| Crystal | Symmetry | Method | Remark | Result | lab value |
|---|---|---|---|---|---|
| half-Heusler NbCoSb | F-43m | PBE | - | density 8.53 g/cm3; energy relative to competing phases 27 meV/atom; crystal binding energy relative to isolated atoms 5.11 eV atom⁻¹; density of states at the Fermi level 1.48 per eV per atom | density 8.866 g/cm³ (half-Heusler, polycrystal, from lattice constant, hot pressed at 1100 C, X-ray density) |
| SrCu3O4 | P4/mmm | r2SCAN+rVV10 | the magnetic order is undecided | site magnetic moment (max.) 0.63 Bohr magnetons; saturation magnetic polarisation J_s 0.00 T; energy by which FM order is favored over the best competing order -41 meV per magnetic atom | - |